Calculated properties

[PBE0-D3(BJ)/SMD//B3LYP-D4] Ge–O bond cleavage in Ge(OH)₃-OGe(OH)₃ (a cluster model of GeO₂) by F⁻ in aqueous solution, 1 extra explicit H2O, 1 M etchant, associative mechanism (remark: this method missed its lab check; with so few waters the barrier may be far off): largest free energy barrier at 25 °C measured from the reactants or any preceding minimum = 54.2 kJ mol⁻¹, log10(k_Eyring/s⁻¹) per bond at 25 °C with 1 mol/L etchant = 3.3
[LC-ωPBE-D3(BJ)/SMD//B3LYP-D4] aluminum silicate model compound SiF₃-OAl(OH)₂(H₂O) undergoing Si–O cleavage by HF₂⁻ in aqueous medium, +3 explicit H2O, 1 M etchant, associative route, 2nd alternative to the lowest route found (remark: this method missed its lab check; the metal has fewer neighbors than in many solids, so may react far more easily than its film; the metal may hold too few waters; forms with a further bridge, which can be much lower, were left out): largest free energy barrier at 25 °C measured from the reactants or any preceding minimum = 52.4 kJ mol⁻¹
[ωB97M-V/C-PCM//B3LYP-D4] aqueous cleavage of the Si-Si bond of SiH(OSiH3)2-SiH3 (a cluster model of silicon's native oxide) by OH⁻ with N(CH3)4⁺, 3 more waters included explicitly, 1 mol dm⁻³ etchant with its components already associated, proceeds associatively (remark: this method missed its lab check): largest free energy barrier at 25 °C measured from the reactants or any preceding minimum = 28.4 kJ mol⁻¹, log10 of the Eyring rate constant per bond (s⁻¹) at 25 °C and 1 M preassociated etchant = 7.8
[ωB97M-V/SMD//B3LYP-D4] aqueous-phase Si–F scission of Si(OH)₃-F by the OH⁻ ion, 2 additional explicit H₂O, etchant at 1 mol L⁻¹, associative reaction path (remark: this method missed its lab check): largest free energy barrier at 25 °C measured from the reactants or any preceding minimum = 50.0 kJ mol⁻¹, log10(k_Eyring/s⁻¹) per bond at 25 °C with 1 mol/L etchant = 4.0, log k2 (Eyring, per bond, k2 in M⁻¹ s⁻¹, 25 °C, infinite dilution) = 10.0
[PBE0-D3(BJ)/SMD//B3LYP-D4] HF-induced Si–H bond breaking in the silicon model cluster SiH(SiH₃)₂–H in water, 4 additional explicit H₂O, etchant at 1 mol L⁻¹, associative reaction path (remark: this method missed its lab check): largest free energy barrier at 25 °C measured from the reactants or any preceding minimum = 83.0 kJ mol⁻¹, log10(k_Eyring/s⁻¹) per bond at 25 °C with 1 mol/L etchant = -1.7
[LC-ωPBE-D3(BJ)/SMD//B3LYP-D4] the aqueous oxidation of the Si-Si bond of Si(SiH3)(OH)2-SiH3 (a cluster model of silicon) by HOCl, 3 further explicit waters, etchant at 1 mol/L, one-step oxidation (remark: this method missed its lab check; only the oxidant's O transfer was searched, and its Cl transfer may be much faster): largest free energy barrier at 25 °C measured from the reactants or any preceding minimum = 76.4 kJ mol⁻¹, log10(k_Eyring/s⁻¹) per bond at 25 °C with 1 mol/L etchant = -0.6
[PBE0-D3(BJ)/SMD//B3LYP-D4] aqueous-phase Si–H scission of SiF₃-H by the NH₂O⁻ ion, 3 additional explicit H₂O, etchant at 1 mol L⁻¹, associative reaction path (remark: this method missed its lab check): ΔG‡ at 25 °C (maximum rise in G from the reactants or any prior on- or off-path minimum) = 45.4 kJ mol⁻¹, log10(k_Eyring/s⁻¹) per bond at 25 °C with 1 mol/L etchant = 4.8
[ωB97M-V/SMD//B3LYP-D4] Si–O bond scission in aqueous Si(OSiH₃)(OH)F-OSiH₃, a molecular model of SiO₂, by H2O with the aid of NH₃, 3 additional explicit H₂O, etchant at 1 mol L⁻¹, associative reaction path (remark: this method missed its lab check): largest free energy barrier at 25 °C measured from the reactants or any preceding minimum = 48.1 kJ mol⁻¹, log10(k_Eyring/s⁻¹) per bond at 25 °C with 1 mol/L etchant = 4.4, log k2 (Eyring, per bond, k2 in M⁻¹ s⁻¹, 25 °C, infinite dilution) = 4.4
[LC-ωPBE-D3(BJ)/SMD//B3LYP-D4] V-O bond breaking by H₂O₂(aq), without O-O scission, in V₂O₅ modeled as a VO(OH)₂-OVO(OH)₂ cluster, extra explicit waters: 3, etchant: 1 M, path: new group binds to the metal first (remark: this method missed its lab check; the metal has fewer neighbors than in many solids, so may react far more easily than its film; the metal may hold too few waters; ωB97M-V's barriers on metals are below measured ones; forms with a further bridge, which can be much lower, were left out): largest free energy barrier at 25 °C measured from the reactants or any preceding minimum = 41.1 kJ mol⁻¹, log10(k_Eyring/s⁻¹) per bond at 25 °C with 1 mol/L etchant = 5.6
[ωB97M-V/C-PCM//B3LYP-D4] the aqueous cleavage of the Ti-O bond of Ti(OH)3-OTi(OH)3 (a cluster model of TiO2) by H3PO4, 1 further explicit water, etchant at 1 mol/L, an alternative to the lowest path found, a path on which the metal first binds the new group (remark: this method missed its lab check; the metal has fewer neighbors than in many solids, so may react far more easily than its film; the metal may hold too few waters; ωB97M-V's barriers on metals are below measured ones; forms with a further bridge, which can be much lower, were left out): largest free energy barrier at 25 °C measured from the reactants or any preceding minimum = 57.8 kJ mol⁻¹
[ωB97M-V/SMD//B3LYP-D4] aqueous cleavage of the In-O bond of In(OH)2(H2O)-OGa(OH)2(H2O) (a cluster model of an oxide of In, Ga, Zn or Sn, such as IGZO or ITO) by oxalic acid, extra explicit waters: 3, etchant: 1 M, path: new group binds to the metal first (remark: this method missed its lab check; the metal has fewer neighbors than in many solids, so may react far more easily than its film; the metal may hold too few waters; ωB97M-V's barriers on metals are below measured ones; forms with a further bridge, which can be much lower, were left out): largest free energy barrier at 25 °C measured from the reactants or any preceding minimum = 59.0 kJ mol⁻¹, log10(k_Eyring/s⁻¹) per bond at 25 °C with 1 mol/L etchant = 2.5
[ωB97M-V/SMD//B3LYP-D4] the aqueous cleavage of the Si-O bond of Si(OH)2F-OSiH3 (a cluster model of SiO2) by H3PO4, 4 further explicit waters, etchant at 1 mol/L, associative path (remark: this method missed its lab check): largest free energy barrier at 25 °C measured from the reactants or any preceding minimum = 63.7 kJ mol⁻¹, log10(k_Eyring/s⁻¹) per bond at 25 °C with 1 mol/L etchant = 1.6, log k2 (Eyring, per bond, k2 in M⁻¹ s⁻¹, 25 °C, infinite dilution) = 1.6